Calculated properties

| Formula | Case | Functional | Remark | Quadrupole coupling C_Q of ⁶⁷Zn [MHz] |
|---|---|---|---|---|
| reduced-density amorphous InGaZnO$_4$ (ρ = 5.24 g cm⁻³) | Zn atom (bonded to 4 O at 1.90 to 2.22 Å), pristine structure from quench run 7 | r2SCAN with semicore states | such values missed their lab check; a learned potential made the glass | 31.3 |